DFT results

Bi impurity in the bcc-Mo Σ3(110) twist GB, most stable solute configuration, Γ = 1/0.84 atoms/nm²; DFT-r2SCAN; d_min(Bi-Mo) at the Bi solute: 2.76 Å; Q_Bader(Bi solute): -0.38 e; V_Vor(Bi solute): 17.2 Å³